Simulation summary

Formula	Symmetry	Functional	Volume per atom [Å³/atom]
CoNiP2	#26	r2SCAN	12